1. Pd$_2$InAu (P4/mmm, no. 123): r2SCAN meta-GGA (remark: without LO-TO splitting) highest optical phonon frequency at Γ 167 1/cm